Computed values

1. (2×1)-reconstructed Si(100) surface with one H per dimer atom, of which 5.1 per nm² are then replaced with I, recoil ejection of SiI from the surface, kick along the outward normal to the group SiI as a whole, which has 3 Si-Si bonds to the surface and whose Si lies 2.35 Å below the highest atom, 1.18 nm² cell at 0 K: r²SCAN molecular dynamics (remark: not checked against measurements; it's so stretched that it may come apart) outward kinetic energy left to the SiI once it has escaped (estimated after a recoil of 29.71 eV) 20.04 eV